Q: What does PET-OMat-S+D3(BJ) (machine-learned potential) give for Al3AsSb2 (Pmm2) (remark: without LO-TO splitting)?
A: The top zone-centre optical mode is 359 cm-1.